Computed values

Task: estimate the GGA-PBE result for SnSi7 in P-4m2, No. 115.
Answer: cell parameter a 3.966 angstrom and c-axis lattice parameter 11.27 angstrom

Task: estimate the GGA-PBE result for RuSi2 in Fm-3m, No. 225.
Answer: cell parameter a 5.677 angstrom, volumetric mass density 5.707 g/cm3, avg. NN distance rNN 2.458 angstrom and mean separation ⟨d⟩ between ruthenium and its 8 closest neighbors 2.458 angstrom

Q: What does GGA-PBEsol give for Zr substituting for Ti in Ba2TiRuO6 in Fm-3m (1 in 4)?
A: The cell parameter a is 7.991 angstrom, the average distance from the dopant site to its 6 nearest neighbors is 2.051 angstrom and the ΔV/V (per-atom volumes) is 2.067 %.

Q: What does GGA-PBEsol give for In in I4/mmm?
A: The cell parameter a is 3.835 angstrom, the c-axis lattice parameter is 3.507 angstrom, the volumetric mass density is 7.393 g/cm3, the avg. NN distance rNN is 3.229 angstrom and the shortest nearest-neighbor distance is 3.229 angstrom.
Measurements on In (I4/mmm) find a = 4.594 Å (face-centred tetragonal, face-centred tetragonal cell) and a density of 7.29 g/cm³ (tetragonal, calculated from X-ray cell).

Q: What does r²SCAN+D3(BJ) give for HfSnS3Se in P3m1, No. 156?
A: The cell parameter a is 3.673 angstrom and the c-axis lattice parameter is 11.94 angstrom.

Task: estimate the GGA-PBE result for WTiO4 in P2/c, No. 13.
Answer: cell parameter a 4.741 angstrom, length of lattice vector b 5.644 angstrom, c-axis lattice parameter 4.894 angstrom, volumetric mass density 7.509 g/cm3, avg. NN distance rNN 1.946 angstrom and angle between the a and c axes of the conventional cell 93.03 deg

Q: What does LDA give for a 2D form of InB2N3?
A: The cell parameter a is 4.839 angstrom and the geometric thickness (center to center of the outermost atoms) is 0.000 angstrom.

Q: What does GGA-PBE give for Co substituting for Pt in PtPdNi2Si4 in Pm (1 in 4)?
A: The cell parameter a is 5.377 angstrom, the length of lattice vector b is 3.448 angstrom, the c-axis lattice parameter is 5.851 angstrom, the average distance from the dopant site to its 10 nearest neighbors is 2.511 angstrom and the ΔV/V (per-atom volumes) is -1.729 %.

Task: estimate the GGA-PBEsol result for zinc-blende InSb.
Answer: cell parameter a 6.522 angstrom, volumetric mass density 5.665 g/cm3, avg. NN distance rNN 2.824 angstrom and shortest nearest-neighbor distance 2.824 angstrom
In experiments on it, a = 6.478 Å (300 K) and the density is 5.8 g/cm³ (zincblende, 300 K).

Q: What does GGA-PBE give for Sn2CSi in P3m1, No. 156?
A: The cell parameter a is 3.912 angstrom, the c-axis lattice parameter is 6.600 angstrom, the volumetric mass density is 5.270 g/cm3, the avg. NN distance rNN is 2.328 angstrom and the shortest nearest-neighbor distance is 2.225 angstrom.

Task: estimate the r²SCAN result for Mg3CdZn2O6 in P3m1, No. 156.
Answer: cell parameter a 3.299 angstrom and c-axis lattice parameter 15.95 angstrom

Task: estimate the GGA-PBEsol result for substitutional Ge on the Ga site in Cd2GaTaP4 in Pmm2, No. 25 (sublattice concentration 1/4).
Answer: cell parameter a 3.927 angstrom, length of lattice vector b 8.009 angstrom, c-axis lattice parameter 5.828 angstrom, average distance from the dopant site to its 4 nearest neighbors 2.370 angstrom and ΔV/V (per-atom volumes) -0.143 %